Simulation summary

Calculations on the H interstitial in cubic BN (uncharged, spin magnetic moment 1 μ<sub>B</sub>) with PBEsol (partly with r²SCAN force constants) + T-matrix (remark: not checked against measurements; leaves out scattering by the defect's spin or reorientation; from a small supercell, whose images affect the defect strongly) yield a first (lowest) phonon-scattering resonance frequency, from phase shifts, whether sharp or broad of 13 THz. Calculations on one impact of a neutral 5 eV O atom on fluorinated (-111)-oriented surface of monoclinic-phase HfO<sub>2</sub> with fluorine at 18.3 atoms per square nanometre (normal incidence, impact parameter 1.14 Å to F (1.0 Å above the top) and 1.30 Å to Hf (0.5 Å below the top), slab at 0 K, at the instant of peak force on the projectile) with PBEsol on r²SCAN geometries (remark: not checked against measurements; one trajectory, not a mean) yield a potential energy change ΔE<sub>pot</sub> from the resting slab and far-off projectile of 1.65 eV. With r²SCAN+rVV10, we obtain for an isolated slab of 4 cation layers cleaved from bulk rutile GeO<sub>2</sub> (P42/mnm) along the (110) plane (double-sided adsorption, 2 HF per side per (2×1) cell of 36 Å²) (remark: not checked against measurements) a mean bond length in cation plane 1 from each surface, averaged over both sides of 1.884 Å and a mean bond length in cation plane 2 from each surface, averaged over both sides of 1.888 Å. Calculations on an O atom (bonded to 1 Ga at 1.91 Å, 1 Zn at 1.94 Å and 1 In at 2.24 Å; 3.0 Å from the defect's centre; 2.6 Å into the amorphous In3GaZn2O8 from the interface) at an O vacancy with added N (charge +1; 0.1 Å into the amorphous In3GaZn2O8 from the interface) in a stack of amorphous Al2O3 on amorphous In3GaZn2O8 with PBEsol ΔSCF on HSE06 geometries (remark: atoms' shifts narrowly missed their lab check; one small model of the interface) yield an O 1s BE shift (reference: mean peak position inside the amorphous In<sub>3</sub>GaZn<sub>2</sub>O<sub>8</sub>, defect absent) of 0.25 eV, an initial-state component of the O 1s binding-energy shift, referenced to the average peak position inside the pristine a-In<sub>3</sub>GaZn<sub>2</sub>O<sub>8</sub> of 0.27 eV and a screening contribution to the O 1s binding-energy shift with respect to the average inside the a-In<sub>3</sub>GaZn<sub>2</sub>O<sub>8</sub> without the defect of -0.02 eV. With r²SCAN ΔSCF on r²SCAN+rVV10 geometries, we obtain for a C atom (in C8H10O2Ru; bonded to 3 H and C; one of 2 alike) of the adsorbed product of the step Ru(dmbd)(CO)3 → Ru(dmbd)(CO)2* + CO* (dmbd = 2,3-dimethylbutadiene) on 0.25 ML O(fcc)/Pt(111)-(2×2) (areal coverage of 0.94 per square nanometer) (remark: not checked against measurements; the program warned about the relaxation's electronic state; the product may have lower forms) a core-level C 1s binding-energy shift (relative to C bonded to 3 H and C in gaseous Ru(dmbd)(CO)3, after adding the adsorbate-free surface's work function) of -0.61 eV, an initial-state part of the C 1s shift (relative to C bonded to 3 H and C in gaseous Ru(dmbd)(CO)3, after adding the adsorbate-free surface's work function) of 1.04 eV and a final-state (screening) part of the C 1s shift (relative to C bonded to 3 H and C in gaseous Ru(dmbd)(CO)3, after adding the adsorbate-free surface's work function) of -1.65 eV. With r²SCAN ΔSCF, we obtain for the Pt interstitial in 4H-SiC [P6<sub>3</sub>mc] (4H polytype, charge -2, atom: Si with 2 C at 1.83 to 1.87 Å, 1 Pt at 2.15 Å and 3 Si at 2.42 to 2.59 Å, 2.1 Å from the defect) (remark: such values missed their lab check; the frozen core may make Si's shifts 10 to 20% too large) a silicon 2p core-electron binding energy minus its value at the same site in the defect-free lattice of -2.34 eV, a Si 2p core-level binding energy shift relative to the average over Si sites in the perfect crystal of -2.36 eV, an initial-state component of the silicon 2p XPS chemical shift, referenced to the same crystallographic site in the defect-free host of -1.84 eV and a final-state contribution to the Si 2p core-level shift relative to the same site in the perfect crystal of -0.50 eV. With RPBE//rev-vdW-DF2, we obtain for the reaction Ir(EtCp)(CO)2* + O* → Ir(cyclo[C(CHCH3)CHCHCHCH])(CO)2* + OH* on Ir(111) precovered with 7.4 O per nm² (slab cell with a surface area of 1.61 nm²) (remark: the clean surface's cell may differ in width) a transition-state energy relative to that on the clean surface, both referenced to the gas phase of 2.83 eV. Calculations on Ir substituting for Al in corundum (Al<sub>2</sub>O<sub>3</sub>) (charge +2, spin 1, about C1 symmetry, nucleus: O with 3 Al at 1.93 to 2.11 Å and 1 Ir at 1.94 Å, 1.94 Å from the atom with the most spin) with r²SCAN on HSE06 geometries yield a quadrupolar coupling constant χ of oxygen-17 of -3.93 MHz and a Voronoi spin population of the atom of 0.111 electrons. Calculations on a Ga atom (neighbours O at 1.80, 1.80, 1.87 and 1.88 Å; nearest metal Zn at 2.73 Å; 3.31 Å from the defect) at interstitial H (charge +1; as a hydroxyl; nearest metals Zn at 2.4 Å, Zn at 2.4 Å, Zn at 2.6 Å, Ga at 2.7 Å and Zn at 2.7 Å) in non-crystalline Ga-Zn oxide of metal composition Ga:Zn = 1:1 with DFT-r2SCAN (remark: not checked against measurements; a learned potential made the glass; includes a lasting rearrangement of the glass; without the cell's charged background, about 0.2 eV higher per unit of positive charge; with the core hole its sign may differ) yield a Ga 1s XPS binding energy shift (initial-state approximation) referenced to the mean of all Ga sites in the defect-free film of -0.30 eV and a ΔE<sub>B</sub>(Ga 1s, initial state) with respect to the same site in the defect-free cell of -0.36 eV. With ωB97M-V//r²SCAN+rVV10, we obtain for the etch step *PH2 + *PH → *P + PH3(g) (PH3 forming from PH2 and a neighbouring PH; once the site has reacted with 3 HCl) on clean InP(110) surface (1.47 nm² slab cell) (remark: not checked against measurements; the initial surface may have a lower form; the reference surface relaxed to a lower form) a reaction energy to the separated products of 1.33 eV and a reaction energy with the adsorbed products as the final state of 0.12 eV. Calculations on a 5-atom Zn cluster on Ta(110) (lowest form found, unreacted with the surface) with r²SCAN+rVV10 (remark: this method missed its lab check) yield an E<sub>b</sub>/n relative to isolated adatoms (positive = attractive) of 0.10 eV, an energy to remove one atom from the cluster as an isolated adatom of 0.13 eV, an E<sub>form</sub> per atom (vs. bulk metal) of -0.38 eV, a mean adsorption energy per atom relative to free atoms (positive = exothermic) of 2.07 eV and a splitting energy into 3-atom + 2-atom adsorbed clusters of 0.20 eV. With binary-encounter-Bethe (BEB) theory on G0W0 levels//ωB97X-D3(BJ), we obtain for gaseous AlH2(OH) (name: dihydrido(hydroxo)aluminium) (remark: not checked against measurements) a total electron impact ionisation cross-section at 100 eV of 5.52 Å², a total electron impact ionisation cross-section at 200 eV of 4.35 Å², a total electron impact ionisation cross-section at 500 eV of 2.54 Å² and a total electron impact ionisation cross-section at 1000 eV of 1.54 Å². With r²SCAN molecular dynamics, we obtain for the recoil ejection of GaBr from the surface of OH-terminated a-InGaZnO<sub>4</sub>, reconstructed, with 5.2 Br/nm² substituted for OH (kick along the outward normal to the group GaBr as a whole with ligands that it shared with its neighbours, which has 4 Ga-O and 1 Br-In bonds to the surface and whose Ga lies 2.33 Å below the highest atom, 1.16 nm² cell at 0 K, one trajectory after a recoil of 16.91 eV, the departing fragment being the kicked atoms with any ligands that hung on them, less any that have broken away) (remark: a learned potential made the glass) an E<sub>kin</sub>,n of the outgoing fragment at 11.8 fs of 14.85 eV, an E<sub>kin</sub>,n of the outgoing fragment at 23.8 fs of 12.18 eV, an E<sub>kin</sub>,n of the outgoing fragment at 37.3 fs of 10.06 eV, an E<sub>kin</sub>,n of the outgoing fragment at 50.8 fs of 9.08 eV, an E<sub>kin</sub>,n of the outgoing fragment at 65.8 fs of 9.27 eV and an E<sub>kin</sub>,n of the outgoing fragment at 80.8 fs of 7.10 eV. Calculations on Al substituting for Hf neighboring W substituting for Hf in ordered Hf<sub>0.5</sub>Zr<sub>0.5</sub>O<sub>2</sub> [Pc] (polar orthorhombic phase, Hf and Zr in alternate (001) planes, charge -1, spin 1, about C1 symmetry, nucleus: O with 1 W at 2.09 Å, 2 Zr at 2.14 to 2.29 Å and 1 Hf at 2.25 Å, 2.09 Å from the atom with the most spin) with DFT-HSE06 yield a principal component of A(¹⁷O) with the smallest absolute value of 0.68 MHz, a ¹⁷O A-tensor eigenvalue of intermediate magnitude of -1.98 MHz, a largest-magnitude principal value of the ¹⁷O hyperfine tensor of 5.39 MHz and a core correction A<sub>1c</sub> to the ¹⁷O Fermi-contact hyperfine coupling of 1.41 MHz. Calculations on substitutionally Sb-doped MgZnO<sub>2</sub> (Pmc21), Sb_Zn on 3.12% of the Zn sites, 6.6×10²⁰ cm⁻³ (ordered-alloy crystal, periodically repeated neutral dopant, fixed undoped r2SCAN cell, mirror-only (m) site, no spin–orbit coupling) with DFT-r2SCAN (remark: not checked against measurements; another form is close in energy, and other methods may prefer it) yield a penetration of the Fermi level into the rigid conduction band of the undoped host filled with as many electrons of 0.752 eV and a D(E<sub>F</sub>) for rigid bands of the pure host at matched electron density of 1.6e+21 per eV per cm³. Calculations on the reaction AlH(CH3)2* → AlH(CH3)* + CH3* on Al-terminated γ-TiAl(110) precovered with 8.8 Cl per nm² (slab cell with a surface area of 1.37 nm²) with r²SCAN+rVV10//rev-vdW-DF2 (remark: the same calculation in rev-vdW-DF2 missed its lab check on clean surfaces' barriers; the surface itself rearranges; the layer rearranges into a lower form than its reference; it may split as it lands; the layer has a lower arrangement that the search missed; counts from the reactant's rearranged layer; the top may be too high, as its layer is in a higher form than the reactant's; the search may have missed a lower arrangement of the layer; may include a further rebuilding of the surface; the layer is metastable; the slab's lower magnetic state isn't used) yield an activation barrier relative to the adsorbed reactant of 0.34 eV.